low quartz (silica), Mg_Si–Liᵢ center, charge -1, atom: Mg with 4 O at 1.86 to 1.95 Å, part of the defect; r²SCAN; ground-state Bader charge of Mg: 1.67 e
interstitially incorporated Mg in amorphous W₆₄B₂₀N₁₆, initially placed in the largest voids and relaxed, averaged over sites; r²SCAN (remark: a learned potential made the glass); Mg Bader charge at the local minimum: 1.63 e; volume assigned to magnesium at rest by Bader partitioning of the charge density: 4.6 Å³; magnetic moment of Mg at rest: 0 μ_B; separation of the magnesium atom from its closest neighbor in the relaxed state: 2.03 angstrom
Ni₂Si (dinickel silicide) (Pnma), vacancy-mediated migration of Mg, replacing nickel, paired with a nickel vacancy, b the shortest and c the longest axis; r²SCAN; QTAIM (Bader) net atomic charge of Mg at the saddle point: 1.62 e; transition-state magnesium magnetic moment: 0 μ_B; defect relaxation volume in the saddle-point configuration: 5.7 Å³; shortest Mg-Ni interatomic distance at the saddle point: 2.47 angstrom; shortest Mg-Si interatomic distance at the saddle point: 2.53 angstrom
clean MgO(100) slab, surface Mg atom (bonded to 5 O, and to Al of the adsorbate; 0.1 Å below the adsorbate-free surface's top heavy atom; one of 2 alike) beside the adsorbed product of the step AlMe3 → AlMe2* + Me*, θ = 0.71 nm⁻²; r²SCAN on r²SCAN+rVV10 geometries (remark: the product may have lower forms); ground-state Bader charge of Mg: 1.65 e; Bader charge on Mg in the core-hole state, including the charge of the hole: 2.24 e; CLS_max − CLS_min for Mg 2p3/2 over like atoms (initial state): 0.07 eV
interstitially incorporated Mg in amorphous La₂Si₂O₇, charge q = +2, average of all cells; r²SCAN (remark: a learned potential made the glass); Bader charge of Mg in the initial state of the migration: 1.76 e; total spin moment at the initial state (IS) of the hop: 0.0 μ_B; nearest-neighbor distance of Mg in the initial state of migration: 1.97 angstrom; glass strain energy at the initial minimum of the migration path: 2.54 eV
W₂C (ditungsten carbide) (P3̄1m), Mg_W defect; r²SCAN; Bader charge on Mg: 1.66 e; local magnetic moment on Mg: 0 μ_B; Ω_rel: 1.0 Å³; closest Mg-C contact: 2.14 angstrom
zinc-blende gallium arsenide, Mg_Ga–Liᵢ center, charge 0, atom: Mg with 4 As at 2.52 to 2.60 Å and 1 Li at 2.89 Å, part of the defect; r²SCAN; ground-state Bader charge of Mg: 1.53 e
interstitially incorporated Mg in amorphous ZrSiO₄, defect charge +2, energetically preferred site of each cell, arithmetic mean over cells; r²SCAN (remark: a learned potential made the glass); Bader charge of Mg: 1.77 e; net magnetic moment (spin): 0.0 μ_B
monoclinic gallium oxide, Mg_Ga–Gaᵢ center, charge 0, on the Ga site with 6 O at 1.94 to 2.08 Å, atom: Mg with 6 O at 1.90 to 2.24 Å and 1 Ga at 2.56 Å, part of the defect; r²SCAN; ground-state Bader charge of Mg: 1.68 e
cubic indium phosphide (F4̄3m), Mg_In–Si_In center, charge 0, atom: Mg with 4 P at 2.49 to 2.58 Å, part of the defect; r²SCAN; ground-state Bader charge of Mg: 1.55 e
bare GaN(10-10), Mg atom (bonded to 4 C, and to 2 N of the surface) of intact adsorbed MgCp2, coverage 1.01 per nm²; r²SCAN on r²SCAN+rVV10 geometries (remark: partly dissociated, with a bond stretched by over 18%); ground-state Bader charge of Mg: 1.65 e; Bader charge on Mg in the core-hole state, including the charge of the hole: 2.06 e; change in adsorbate Bader electron population from the ground state to the core-hole state (overestimates electron transfer): 0.32
MoN (molybdenum mononitride) (Pnma), Mg_Mo defect; r²SCAN; Bader charge on Mg: 1.71 e; local magnetic moment on Mg: 0 μ_B; Ω_rel: -0.8 Å³; closest Mg-N contact: 2.13 angstrom; closest Mg-Mo contact: 2.76 angstrom
VN (vanadium nitride) (P6̄m2), vacancy-mediated migration of Mg, occupying the V lattice site, associated with a missing V atom; r²SCAN (remark: a structure wasn't relaxed in its final electronic state); magnesium Bader net charge in the minimum-energy state: 1.70 e; Mg magnetic moment in the lowest-energy configuration: 0.05 μ_B; relaxation volume in the lowest-energy state: 1.0 Å³; closest Mg-N contact in the lowest-energy structure: 2.07 angstrom; closest Mg-V contact in the lowest-energy structure: 2.62 angstrom
TaC (Fm-3m), interstitial Mg; r²SCAN; Bader charge on Mg: 1.55 e; local magnetic moment on Mg: 0 μ_B; Ω_rel: 18.9 Å³; closest Mg-C contact: 1.99 angstrom; closest Mg-Ta contact: 2.34 angstrom